Calculated properties

compound & case & functional & remark & result \\
\hline
bare ruthenium(0001) & reaction HfCp(NMe2)3 → C11H22HfN3* + H* (by C-H scission; HfCp(NMe2)3 = (cyclopentadienyl)tris(dimethylamido)hafnium) at a full inhibitor layer of CF3COOH (bound by CF3COOH → C2O2F3* + ½ H2; 6.3 per nm²), less one molecule per cell,, 1.57 nm² supercell, gas pressure 10 Pa & transition-state theory on r2SCAN+rVV10 & not checked against measurements; a product has no bond to the surface, and might desorb; with estimated vibrations & log10(k$_{rev}$/s⁻¹) at 250 °C -2.9 \\
InGaZnO$_{4}$ in a low-density amorphous state at 5.53 g/cm³ & O atom (neighbours Ga at 1.83 Å (which has 4 O), Zn at 1.90 Å (4 O), Zn at 1.92 Å (5 O); 2.51 Å from the defect) at interstitial H (charge 0; as H on metal; nearest metals Zn at 1.8 Å, Zn at 1.8 Å, Zn at 2.5 Å, Zn at 2.6 Å and Ga at 2.8 Å) & LAK on r2SCAN geometries & a learned potential made the glass; the structure isn't a minimum in HSE06; this form is never the stable one in HSE06 & N$_{s}$↑ − N$_{s}$↓ in the atom's PAW sphere 0.002 electrons; p-orbital spin population in the atom's PAW sphere 0.066 electrons \\
gaseous tetrakis(ethylmethylamido)titanium (Ti(NEtMe)4) & C atom (bonded to 2 H, N and C; one of 4 alike), isolated molecule & r2SCAN ΔSCF on r2SCAN+rVV10 geometries & - & C 1s BE (vs. E$_{vac}$, one-point calibration to experiment) 290.76 eV; C 1s XPS peak shift in binding energy, referenced to C with 4 bonded H neighbours in CH$_{4}$ vapour -0.08 eV; initial-state contribution to the carbon 1s chemical shift from carbon with 4 bonded hydrogen neighbours in CH$_{4}$ vapour 1.09 eV; electronic relaxation part of the carbon 1s XPS shift, referenced to C attached to 4 H in CH$_{4}$ vapour -1.17 eV \\
atomic H adsorbed on chlorinated α-Al2O3(0001), with 5.1 terminal Cl and 5.1 bridging OH per nm² & adsorbate surface density 0.73 × 10¹⁸ m⁻² & HSE06-D3//r2SCAN+rVV10 & not checked against measurements & E$_{slab}$+ads − E$_{slab}$ − E$_{ads}$,free -0.07 eV; ΔE$_{ads}$ relative to ½ H$_{2}$(g) 2.19 eV \\
(Al, Nb):ZrO$_{2}$, antipolar orthorhombic Pbca, Al/(all cations) = 12.5%, Nb/(all cations) = 12.5% & fully relaxed, single Zr$_{24}$Al$_{4}$Nb$_{4}$O$_{64}$ SQS & GGA-PBEsol & not checked against measurements & ΔE relative to the polar Pca2_1 phase 24.7 meV per formula unit \\
vitreous SiO$_{2}$ & reaction Si-O + NH3 → Si-NH2 + H-O of one molecule with one Si-O bond, after reaction at a typical 1.61 Å bond between the Si under attack (4 O neighbors) and the leaving O (2 Si neighbors, bond angle 158°) & r2SCAN+rVV10 & a learned potential made the glass & leaving-group distance d(Si–O_lg) at the attacked Si 3.36 angstrom; distance from the molecule-derived N to the attacked Si site 1.70 angstrom; N(molecule)–H(transferred) distance 1.89 angstrom; distance of the transferred hydrogen atom from the leaving oxygen atom 0.98 angstrom \\
vitreous La$_{2}$Si$_{2}$O$_{7}$ & reaction La-O + H2O → La-OH + H-O of one molecule with one La-O bond, one representative scissile bond (2.51 Å), attacked La centre bound to 7 O, leaving-group O bound to 1 Si and 2 La at 97° and 136° to the scissile bond & PBE0-D3(BJ) on r2SCAN+rVV10 geometries & the same calculation in r2SCAN+rVV10 missed its lab check on reaction energies; a learned potential made the glass; other bonds change too; the search is unsure in glasses with a metal & reaction energy ΔE referenced to the isolated molecule and the bare glass, negative if favorable 0.13 eV \\
silicon & cobalt interstitial complexed with substitutional carbon, 0 charge state, C_2v configuration & HSE06 at r2SCAN's lattice & further local modes may be missing & ⟨d(C–Si)⟩ (defect C, 4 neighbors, 64-site cell, 1 k-point) 1.994 angstrom \\